Calculated properties

Task: estimate the GGA-PBEsol result for tetragonal GeTa₂ [I4/mcm].
Answer: density of states N(E) averaged over approximately E_F ± 0.2 eV 0.585 states/eV per atom

Task: estimate the r²SCAN+D3(BJ) result for a two-dimensional (2D) nanosheet of trigonal GeSeTe [P3m1] (layer count 1).
Answer: density of states N(E) averaged over approximately E_F ± 0.2 eV 0.437 states/eV per atom

Q: What does r²SCAN give for the (11-20) surface of Cr3N [P6322] (4.6 Å film)?
A: The density of states N(E) averaged over approximately E_F ± 0.2 eV is 0.792 states/eV per atom.

Task: estimate the LDA result for a (100)-oriented surface of monoclinic Cu₅Rh₂ [C2/c] (11.4 Å slab).
Answer: density of states N(E) averaged over approximately E_F ± 0.2 eV 1.143 states/eV per atom

Task: estimate the WC result for a (010) film of CaAuZn2 (about 10 Å thick (on the ordered crystal's own axes), with Li for the outermost Ca) (remark: doubtful).
Answer: density of states N(E) averaged over approximately E_F ± 0.2 eV 0.373 states/eV per atom

Task: estimate the r²SCAN result for a film, in (101) orientation, of Ir₂MgTi₂ (thickness ≈ 11 Å, indices referred to the ordered cell, Ru substituted for the outermost Ir).
Answer: density of states N(E) averaged over approximately E_F ± 0.2 eV 0.631 states/eV per atom

Q: What does r²SCAN give for a film, in (100) orientation, of NbZr₂ (thickness of about 8 Å, with substitution of the outermost Nb by Ta)?
A: The density of states N(E) averaged over approximately E_F ± 0.2 eV is 1.360 states/eV per atom.

Task: estimate the WC result for a (010) film of ScHfAu4 (about 9 Å thick ({100} on the underlying tetragonal axes), with Hg for the outermost Au).
Answer: density of states N(E) averaged over approximately E_F ± 0.2 eV 0.602 states/eV per atom

Q: What does r²SCAN give for trigonal MoO₆RbTe [P312]?
A: The density of states N(E) averaged over approximately E_F ± 0.2 eV is 0.209 states/eV per atom.

Task: estimate the HSE result for a (001)-oriented surface of orthorhombic CuRu₆Ta₅ [Immm] (6.6 Å slab).
Answer: density of states N(E) averaged over approximately E_F ± 0.2 eV 0.625 states/eV per atom

Q: What does BLYP give for a (100)-oriented surface of monoclinic AgAuCuSn [P2₁/m] (10.2 Å slab) (remark: doubtful)?
A: The density of states N(E) averaged over approximately E_F ± 0.2 eV is 0.405 states/eV per atom.

Task: estimate the optB88-vdW result for a (001)-oriented surface of tetragonal B₂IrLa₂N₂Rh [P4̄m2] (22.5 Å slab).
Answer: density of states N(E) averaged over approximately E_F ± 0.2 eV 0.234 states/eV per atom

Q: What does HSE give for a (101) film of Y3Rh2Sn (about 10 Å thick (on the ordered crystal's own axes))?
A: The density of states N(E) averaged over approximately E_F ± 0.2 eV is 0.421 states/eV per atom.

Task: estimate the GGA-PBEsol result for Co3PdNi [R3m].
Answer: density of states N(E) averaged over approximately E_F ± 0.2 eV 1.138 states/eV per atom, spin polarisation near the Fermi level -70.64 % and maximum local spin moment 1.801 μB

Task: estimate the r²SCAN result for a (112̄0)-oriented surface of rhombohedral Ba₂Rh₂Zn [R3̄m] (6.7 Å slab).
Answer: density of states N(E) averaged over approximately E_F ± 0.2 eV 0.631 states/eV per atom

Task: estimate the HSE result for a film, in (110) orientation, of Ba₅GaMg₄ (parent-cubic {110} orientation, thickness of about 9 Å, with replacement of the outermost gallium by tin).
Answer: density of states N(E) averaged over approximately E_F ± 0.2 eV 0.796 states/eV per atom